{"compound": "amorphous GaZnO_x (Ga/Zn = 1/2)", "system": "O atom (bonded to 1 Ga and 3 Zn; 2.91 Å from the defect) at interstitial H (charge -1; as H on metal; nearest metals Zn at 1.7 Å, Zn at 1.8 Å, Zn at 1.9 Å, Zn at 2.6 Å and Zn at 3.3 Å)", "method": "DFT (r2SCAN)", "remark": "such values missed their lab check; a learned potential made the glass; usually not the lowest form at this charge", "¹⁷O quadrupolar coupling constant C_Q [MHz]": -2.71, "quadrupolar asymmetry parameter ηQ": 0.34}
{"compound": "1T-HfS2", "space_group": "P-3m1, trigonal", "system": "Co interstitial defect (Co_i), each chemical potential set to the energy per atom of the pure element", "method": "r2SCAN+rVV10 with HSE06 band edges", "remark": "a lower state may be missing; not checked against measurements", "formation energy for EF in the middle of the band gap [eV]": -0.28, "lowest-formation-energy charge state at midgap [e]": 1}
{"compound": "a-Si3N4 (NH2 areal density = 4.3 nm⁻², NH areal density = 4.3 nm⁻²)", "system": "etch step (*N)SiF3 + HF(g) + NH3(g) → *NH + NH3(g) + SiF4(g) (HF breaking the last Si-N back bond, with NH3 as the proton's relay; once the site has reacted with 2 HF), scission of the 1.68 Å bond at the Si with starting bonds Si-F 1.57, 1.58, 1.59 Å and Si-N 1.68 Å, in-plane cell area 1.16 nm²", "method": "r2SCAN+rVV10", "remark": "this method missed its lab check on barriers; a higher saddle may lie on the way; a lower path may exist; its edge-sharing tetrahedra may be unusually reactive; one patch of a glass that a learned potential made; one site of one small amorphous model; the reference surface relaxed to a lower form; the surface is metastable, as it has a lower form", "activation energy from the adsorbed state [eV]": 2.31, "transition state energy ETS referenced to the free reactants [eV]": 0.75, "transition-state energy relative to the adsorbed products [eV]": 2.88}
{"compound": "Al:HfO2 in the antipolar Pbca phase, 12.5 cation% Al, with compensating V_O on 3.12% of O sites", "system": "polar-phase (001) in-plane lattice, ε∥ = -2%, this phase in its lowest-energy epitaxial orientation, single quasirandom Hf28Al4O62 supercell", "method": "r2SCAN+rVV10", "remark": "not checked against measurements", "theoretical band-gap energy (counting any defect levels) [eV]": 4.37}
{"compound": "Ta2O5 glass", "system": "one triplet O2 molecule, at one cell's bottleneck, in a ring of 6 Ta and 6 O atoms, centred 1.67 Å from the nearest atom of the undisturbed glass, closest contact O to O 2.32 Å", "method": "r2SCAN+rVV10", "remark": "not checked against measurements; a learned potential made the glass; bonds of the glass change; the search can miss sites where the gas takes an electron or reacts", "permeation activation energy EP (maximum along the most favorable pathway through the glass, measured from the free gas) [eV]": 1.99, "energy barrier for diffusion along the easiest path through the glass (highest point minus lowest-energy site) [eV]": 2.06, "change in the permeation barrier due to zero-point motion [eV]": 0.06}
{"compound": "bare (10-10) facet of hexagonal wurtzite ZnO", "system": "F atom (bonded to 2 Zn of the surface) of reacted HF (split into F (on Zn) and H (on O)), coverage 0.75 × 10¹⁴ cm⁻²", "method": "r2SCAN+rVV10", "remark": "other products may be lower", "shortest F–Zn_surf bond distance [Å]": 1.94, "maximum bond length r_max(F–Zn_surf) [Å]": 2.07, "vertical offset Δz from the highest non-H atom of the pre-adsorption surface [Å]": 1.4}
{"compound": "monoclinic ZrO2", "space_group": "P21/c", "system": "Sc on Zr's site next to Sc on Zr's site, charge 0, atom: Sc with 7 O at 2.08 to 2.25 Å, part of the defect", "method": "DFT (r2SCAN)", "Sc Bader charge q (ground state) [e]": 2.08}
{"compound": "HfZrO4", "space_group": "Pc, monoclinic", "system": "Ti–Al complex (TiHf–AlHf), polar orthorhombic phase, Hf and Zr in alternate (001) planes, charge 0, spin 1/2, about C1 symmetry, nucleus: Zr with 7 O at 2.01 to 2.28 Å, 2.25 Å from the atom with the most spin", "method": "DD-PBE0 on HSE06 geometries", "remark": "a lower, rearranged state exists", "e²qQ/h (⁹¹Zr) [MHz]": -36.1, "net spin within the atom's Voronoi cell [electrons]": -0.007}
{"compound": "O vacancy with added Cl near the interface of SiO2 on Si0.75Ge0.25(001) strained to Si", "system": "located in Si0.75Ge0.25, interface 1 at a distance of 0.3 Å", "method": "HISS", "remark": "one site in one model; not checked against measurements", "reaction energy ΔE of passivation by atom exchange with Cl2 molecules, for a Fermi level in the middle of the Si0.75Ge0.25 band gap (ΔE < 0 if exothermic) [eV]": -1.57, "ΔEr of passivation by HCl releasing 1/2 H2 (ΔEr < 0 exothermic), EF = midgap of Si0.75Ge0.25 [eV]": -0.55}
{"compound": "In-Ga-Zn oxide (amorphous, 1:3:2 metal atomic ratio)", "system": "Ga atom (bonded to 4 O; 3.35 Å from the defect) at interstitial H (charge -1; as H on metal; nearest metals Ga at 1.6 Å, Zn at 2.3 Å, Zn at 2.4 Å, Ga at 2.7 Å and Zn at 3.1 Å)", "method": "HSE06 on r2SCAN geometries", "remark": "such values missed their lab check; a learned potential made the glass; usually not the lowest form at this charge", "C_Q(⁷¹Ga) [MHz]": -8.9}
{"compound": "gas-phase ion-pair formation e⁻ + LaH(NEtMe)2 → LaH(NEtMe)⁺ (rearranged) + NEtMe⁻ + e⁻", "method": "PBE0-D3(BJ)//ωB97X-D3(BJ)", "remark": "not checked against measurements", "reaction threshold energy from thermochemistry at 0 K [eV]": 7.88}
{"compound": "Si3N4 on the polar planes of GaN", "system": "N atom (bonded to 1 H at 1.04 Å, 1 N at 1.52 Å and 2 Si at 1.93 to 1.96 Å; 1.5 Å from the defect's centre; 2.2 Å into the amorphous Si3N4 from the interface at the Ga face (0001) of GaN) at an N dangling bond (backed by two Si and one Ga) (charge +1; 1.4 Å into the amorphous Si3N4 from the interface at the Ga face (0001) of GaN) in a stack", "method": "HSE06 ΔSCF", "remark": "atoms' shifts narrowly missed their lab check; one small model of the interface", "N 1s BE shift vs. the same atom without the defect [eV]": 3.30}